isolated slab with 6 metal-atom layers built from bulk ferroelectric Pca21 HfO$_{2}$ in the (001) orientation, polar axis c, with 2 H2O taken up on each face and 1 × (H⁺ taken off on the positive face and H⁺ added on the negative face) per 26 Å² cell by r2SCAN+rVV10 (remark: not checked against measurements) => in-plane surface stress τ in the direction of the 5.01 Å cell vector (positive in tension) 0.02 N/m, surface stress perpendicular to the 5.01 Å cell edge (tensile positive) -1.37 N/m, surface shear stress magnitude along the 5.01 Å cell vector 0.42 N/m